We ran HSE on SnGeAs4Te8 [C2/m] (remark: doubtful: it includes the strain energy of another functional's geometry) and found that its energy of mixing from GeAs2Te4 and SnAs2Te4 in the R-3m structure is 3.548 meV/atom.